Cr₃GaC₂ (P6₃/mmc, #194) | DFT (PBEsol) | shear modulus G 112 GPa | Young modulus 284 GPa
Ti5Te4 (I4/m) | r2SCAN+rVV10 | shear modulus G 30 GPa | Young modulus 70 GPa
PbVO3 (P4mm) | r2SCAN+U | shear modulus G 45 GPa | Young modulus 109 GPa
potassium tetrachromate (K₂Cr₄O₁₃) (Pc, #7) | r2SCAN+U | shear modulus G 8 GPa | Young modulus 21 GPa
magnesium orthogermanate (Mg₂GeO₄) (P4₁22, #91), spin polarisation off | r2SCAN meta-GGA | shear modulus G 85.9 GPa | Young modulus 220 GPa; vs measured: Mg2GeO4 (spinel, Fd-3m): shear modulus 110 GPa (single crystal, 298 K)
wurtzite magnesium sulfide (P6₃mc, #186) | r2SCAN meta-GGA | shear modulus G 21 GPa | Young modulus 56 GPa
BaRh (Cmcm) | r2SCAN+rVV10 | shear modulus G 14 GPa | Young modulus 38 GPa
CaNi4In6 (I-42m) | r2SCAN meta-GGA | shear modulus G 48 GPa | Young modulus 121 GPa
MnVO₄ (Imma, #74) | r2SCAN+U+rVV10 | shear modulus G 73 GPa | Young modulus 187 GPa
ScRhSi₂ (Pnma, #62) | r2SCAN meta-GGA | shear modulus G 94 GPa | Young modulus 233 GPa
Y₂HgO₄ (P3̄m1, #164) | r2SCAN meta-GGA | shear modulus G 19 GPa | Young modulus 55 GPa
monoclinic zirconium dioxide (P2₁/c, #14) | r2SCAN meta-GGA | shear modulus G 92 GPa | Young modulus 236 GPa; vs measured: shear modulus 96 GPa (monoclinic, polycrystal, 298 K), Young's modulus 240 GPa (monoclinic, ceramic)
Zr₄CuO₂ (Cmcm, #63) | r2SCAN meta-GGA | shear modulus G 82 GPa | Young modulus 211 GPa
ordered Hg₀.₇₅Cd₀.₂₅Te (P4̄3m, #215) | r2SCAN meta-GGA | shear modulus G 14 GPa | Young modulus 37 GPa
LiIrF₆ (R3̄, #148) | r2SCAN meta-GGA | shear modulus G 17 GPa | Young modulus 40 GPa
Ba₃Lu₄O₉ (R3, #146) | r2SCAN meta-GGA | shear modulus G 58 GPa | Young modulus 149 GPa